When the reaction H* + H* → H2(g) (recombinative desorption) at two top atoms that surface each other across a trough (Ga-H and As-H) on otherwise clean GaAs(110) (1.35 nm² cell) is calculated with r2SCAN+rVV10, the transition-state interatomic distance of the H–H bond made in the reaction is 1.23 Å, the d(Ga–H) at the TS (bond cleaved) is 1.74 Å, the d(As–H) at the TS (bond cleaved) is 1.72 Å and the lower bound on the imaginary mode frequency at the first-order saddle point is 1105 cm-1.
We ran r2SCAN+rVV10 on the reaction O-AlMe(OiPr)* + H → O-AlMe(OCMe2)* + H2 (hydrogen abstraction by a radical; following O-H* + AlMe2(OiPr) → O-AlMe(OiPr)* + CH4; the grafted Al is bonded to one O and one OH of the surface) on α-cristobalite SiO2(101) with 4.9 single silanols per nm² (1.63 nm² cell) and found that its transition-state interatomic distance of the H–H bond made in the reaction is 1.17 Å, its d(C–H) at the TS (bond cleaved) is 1.20 Å and its lower bound on the imaginary mode frequency at the first-order saddle point is 427 cm-1.
We ran r2SCAN+rVV10 on the reaction H* + H* → H2(g) (recombinative desorption) at neighbouring atoms of two dimers in one row (Si-H and Si-H) on H-covered Si(001)-2×1, strained by +1.5% in its plane (2.44 nm² cell) and found that its transition-state interatomic distance of the H–H bond made in the reaction is 0.81 Å, its transition-state interatomic distance of the Si–H bond broken in the reaction, smaller of two values is 2.22 Å, its TS bond length of the longer of the two Si–H bonds that are cleaved is 2.24 Å and its lower bound on the imaginary mode frequency at the first-order saddle point is 397 cm-1.
When the reaction H* + H* → H2(g) (recombinative desorption) at two neighbouring top atoms (B-H and Ga-H) on H/GaN(0001) (3/4 ML H, 1.05 nm² supercell) is calculated with r2SCAN+rVV10, the transition-state interatomic distance of the H–H bond made in the reaction is 0.89 Å, the d(B–H) at the TS (bond cleaved) is 1.61 Å, the d(Ga–H) at the TS (bond cleaved) is 2.05 Å and the lower bound on the imaginary mode frequency at the first-order saddle point is 555 cm-1.
We ran r2SCAN+rVV10 on the reaction H* + H* → H2(g) (recombinative desorption) at the two atoms of one dimer (Si-H and Si-H) on otherwise bare Si(001)-2×1 with one As atom in the nearest like top site that isn't bonded to the site (2.36 nm² surface cell) and found that its transition-state interatomic distance of the H–H bond made in the reaction is 0.97 Å, its transition-state interatomic distance of the Si–H bond broken in the reaction, smaller of two values is 1.68 Å, its TS bond length of the longer of the two Si–H bonds that are cleaved is 2.08 Å and its lower bound on the imaginary mode frequency at the first-order saddle point is 863 cm-1.
We ran r2SCAN+rVV10 on the reaction H* + H* → H2(g) (recombinative desorption) at two bonded surface atoms (Ge-H and Ge-H) on (110) face of germanium capped with hydrogen atoms (1.36 nm² surface cell) and found that its transition-state interatomic distance of the H–H bond made in the reaction is 0.91 Å, its transition-state interatomic distance of the Ge–H bond broken in the reaction, smaller of two values is 1.95 Å, its TS bond length of the longer of the two Ge–H bonds that are cleaved is 1.96 Å and its lower bound on the imaginary mode frequency at the first-order saddle point is 715 cm-1.
We ran r2SCAN+rVV10 on the reaction H(g) + CH3* → CH2* + H2(g) (abstraction by a radical) at a surface Si atom at a step's edge on otherwise H-covered 4H-SiC(000-1) with bilayer steps (a neighbouring Si bears H, 2.62 nm² cell) and found that its transition-state interatomic distance of the H–H bond made in the reaction is 0.95 Å, its d(C–H) at the TS (bond cleaved) is 1.33 Å and its lower bound on the imaginary mode frequency at the first-order saddle point is 1117 cm-1.
We ran r2SCAN+rVV10 on the reaction Si-H* + aniline → Si-NHPh* + H2 on β-Si3N4(0001) slab with coverages of 6.0 nm⁻² for Si-H and 6.0 nm⁻² for NH (1.50 nm² supercell) and found that its H-H separation at the saddle point (bond formed in the reaction) is 1.02 Å, its N–Si separation at the saddle point for the bond that forms is 1.96 Å, its d_TS(Si–H) of the bond cleaved in the reaction is 1.79 Å, its d_TS(N–H) of the bond cleaved in the reaction is 1.26 Å, its minimum possible magnitude of the transition state's imaginary frequency is 1287 cm-1 and its zero-point energy difference between the transition state and the separated reactants is -0.10 eV.
We ran r2SCAN+rVV10 on the reaction Ge-H* + SiH3Me → Ge-SiH2Me* + H2 (SiH3Me = methylsilane) on H-covered Si0.5Ge0.5(100)-(2×1) in which both atoms of every dimer carry one H each (1.22 nm² supercell) (remark: one random arrangement of the alloy) and found that its H-H separation at the saddle point (bond formed in the reaction) is 0.81 Å, its Si–Ge separation at the saddle point for the bond that forms is 3.80 Å, its d_TS(Ge–H) of the bond cleaved in the reaction is 2.32 Å, its d_TS(Si–H) of the bond cleaved in the reaction is 2.03 Å and its minimum possible magnitude of the transition state's imaginary frequency is 334 cm-1.
We ran r2SCAN+rVV10 on the reaction H* + H* → H2(g) (recombinative desorption) at the two atoms of one dimer (Ge-H and Sn-H) on otherwise Cl-terminated Ge(001)-(2×1) (2.56 nm² surface cell) (remark: the surface rearranged as it relaxed) and found that its transition-state interatomic distance of the H–H bond made in the reaction is 1.18 Å, its d(Ge–H) at the TS (bond cleaved) is 1.66 Å, its d(Sn–H) at the TS (bond cleaved) is 2.43 Å and its lower bound on the imaginary mode frequency at the first-order saddle point is 1247 cm-1.
When the reaction O-H* + PH2(tBu) → O-PH(tBu)* + H2 (PH2(tBu) = (tert-butyl)phosphine) on amorphous Al2O3 with 7.2 OH per nm² (1.11 nm² cell) is calculated with r2SCAN+rVV10 (remark: one patch of a glass that a learned potential made; the slab has a lower form), the H-H separation at the saddle point (bond formed in the reaction) is 1.22 Å, the P–O separation at the saddle point for the bond that forms is 1.80 Å, the d_TS(O–H) of the bond cleaved in the reaction is 1.09 Å, the d_TS(P–H) of the bond cleaved in the reaction is 1.80 Å, the minimum possible magnitude of the transition state's imaginary frequency is 1025 cm-1 and the zero-point energy difference between the transition state and the separated reactants is -0.09 eV.
When the reaction H* + H* → H2(g) (recombinative desorption) at neighbouring atoms of two dimers in one row (Si-H and Si-H) on otherwise clean Si(001)-2×1, with one P atom as the first atom's partner in its dimer (2.36 nm² cell) is calculated with r2SCAN+rVV10 (remark: a bare dimer is flat rather than buckled in some state), the transition-state interatomic distance of the H–H bond made in the reaction is 0.80 Å, the transition-state interatomic distance of the Si–H bond broken in the reaction, smaller of two values is 2.25 Å, the TS bond length of the longer of the two Si–H bonds that are cleaved is 2.28 Å and the lower bound on the imaginary mode frequency at the first-order saddle point is 172 cm-1.
When the reaction H* + H* → H2(g) (recombinative desorption) at two bonded surface atoms (Ga-H and N-H) on otherwise clean GaN(10-10) (1.32 nm² cell) is calculated with r2SCAN+rVV10, the transition-state interatomic distance of the H–H bond made in the reaction is 0.94 Å, the d(Ga–H) at the TS (bond cleaved) is 1.88 Å, the d(N–H) at the TS (bond cleaved) is 1.55 Å and the lower bound on the imaginary mode frequency at the first-order saddle point is 1194 cm-1.
We ran r2SCAN+rVV10 on the reaction O-H* + Ge2H6 → O-GeH2(GeH3)* + H2 on amorphous Si2N2O with 1.7 NH2, 3.4 OH and 3.4 NH per nm² (1.18 nm² cell) (remark: one patch of a glass that a learned potential made; the slab has a lower form) and found that its H-H separation at the saddle point (bond formed in the reaction) is 0.84 Å, its Ge–O separation at the saddle point for the bond that forms is 2.89 Å, its d_TS(O–H) of the bond cleaved in the reaction is 1.50 Å, its d_TS(Ge–H) of the bond cleaved in the reaction is 2.06 Å, its minimum possible magnitude of the transition state's imaginary frequency is 467 cm-1 and its zero-point energy difference between the transition state and the separated reactants is 0.00 eV.
We ran r2SCAN+rVV10 on the reaction PH3(g) + H* → PH2* + H2(g) (exchange with a surface group; the molecule's H atom bonds to the surface group's H atom, and the rest of the molecule stays on the surface) at a surface P atom on H-covered In0.5Ga0.5P(001)-2×2 (one H on each dimer, 1.28 nm² cell) (remark: one random arrangement of the alloy) and found that its transition-state interatomic distance of the H–H bond made in the reaction is 0.88 Å, its transition-state interatomic distance of the P–H bond broken in the reaction, smaller of two values is 1.90 Å, its TS bond length of the longer of the two P–H bonds that are cleaved is 1.92 Å and its lower bound on the imaginary mode frequency at the first-order saddle point is 384 cm-1.
We ran r2SCAN+rVV10 on the reaction H* + H* → H2(g) (recombinative desorption) at the two atoms of one dimer (Si-H and Ge-H) on H-covered pseudomorphic Si0.75Ge0.25(001)-2×1 with the in-plane lattice of Si, film strain −1.0% (2.36 nm² surface cell) (remark: one random arrangement of the alloy; other bonds change too; the surface rearranged as it relaxed) and found that its transition-state interatomic distance of the H–H bond made in the reaction is 1.01 Å, its d(Si–H) at the TS (bond cleaved) is 1.65 Å, its d(Ge–H) at the TS (bond cleaved) is 2.12 Å and its lower bound on the imaginary mode frequency at the first-order saddle point is 919 cm-1.
When the reaction O-H* + PH3 → O-PH2* + H2 on amorphous HfO2 surface bearing 6.7 OH groups per nm² (1.19 nm² supercell) is calculated with r2SCAN+rVV10 (remark: one patch of a glass that a learned potential made), the H-H separation at the saddle point (bond formed in the reaction) is 1.49 Å, the P–O separation at the saddle point for the bond that forms is 1.74 Å, the d_TS(O–H) of the bond cleaved in the reaction is 1.01 Å, the d_TS(P–H) of the bond cleaved in the reaction is 2.02 Å and the minimum possible magnitude of the transition state's imaginary frequency is 401 cm-1.
When the reaction H* + H* → H2(g) (recombinative desorption) at two bonded surface atoms (Al-H and N-H) on otherwise bare AlN(11-20) (1.07 nm² surface cell) is calculated with r2SCAN+rVV10, the transition-state interatomic distance of the H–H bond made in the reaction is 1.03 Å, the d(Al–H) at the TS (bond cleaved) is 1.77 Å, the d(N–H) at the TS (bond cleaved) is 1.40 Å and the lower bound on the imaginary mode frequency at the first-order saddle point is 1299 cm-1.
We ran r2SCAN+rVV10 on the reaction H* + H* → H2(g) (recombinative desorption) at neighbouring atoms of two dimers in one row (Ge-H and Ge-H) on otherwise clean Ge(001)-2x1, the first atom's dimer partner being one B atom (2.56 nm² surface cell) and found that its transition-state interatomic distance of the H–H bond made in the reaction is 1.00 Å, its transition-state interatomic distance of the Ge–H bond broken in the reaction, smaller of two values is 1.86 Å, its TS bond length of the longer of the two Ge–H bonds that are cleaved is 1.89 Å and its lower bound on the imaginary mode frequency at the first-order saddle point is 682 cm-1.
We ran r2SCAN+rVV10 on the reaction H* + H* → H2(g) (recombinative desorption) at neighbouring atoms of two dimers in one row (Si-H and Sn-H) on otherwise clean Si(001)-2×1 (2.36 nm² cell) and found that its transition-state interatomic distance of the H–H bond made in the reaction is 0.98 Å, its d(Si–H) at the TS (bond cleaved) is 1.82 Å, its d(Sn–H) at the TS (bond cleaved) is 2.06 Å and its lower bound on the imaginary mode frequency at the first-order saddle point is 554 cm-1.
When the reaction H* + H* → H2(g) (recombinative desorption) at the two atoms of one dimer (Si-H and Si-H) on otherwise clean silicon (001)-2×1 surface with one antimony atom just beneath the site (2.36 nm² surface cell) is calculated with r2SCAN+rVV10, the transition-state interatomic distance of the H–H bond made in the reaction is 0.98 Å, the transition-state interatomic distance of the Si–H bond broken in the reaction, smaller of two values is 1.67 Å, the TS bond length of the longer of the two Si–H bonds that are cleaved is 2.06 Å and the lower bound on the imaginary mode frequency at the first-order saddle point is 882 cm-1.